DFT results

Formula & Case & Method & Remark & Electron affinity [eV] \\
\hline
GaIn3Se4 & isolated sheet & HSE & doubtful & 4.23 \\